At the r²SCAN shifted to the HSE06 gap level, Cs4AmF10 [#12] shows a theoretical onset above band gap of 0.80 eV, an onset of direct absorption at 10 per μm of 3.42 eV, a direct absorption at 589 nm of 0.00 per μm and an efficiency of an ideal solar cell 0.5 μm thick by direct absorption of 3.7 %. According to DFT-r2SCAN, Ti5Pt3O [P63/mcm] has a states at the Fermi level per eV per atom of its element (Ti 3d) of 1.17, a states at the Fermi level per eV per atom of its element (Pt 5d) of 0.28 and a states at the Fermi level per eV per atom of its element (O 2p) of 0.057. According to r²SCAN+U, Fr2MoOF5 [#107] has a nearest neighbours (Mo–O) of 1.70 Å, a nearest neighbours (Mo–F) of 1.97 Å and a nearest neighbours (Fr–F) of 3.25 Å. At the DFT-r2SCAN level, Sr6N3Br2Cl [#164] shows a volume of 24.0 Å³ per atom.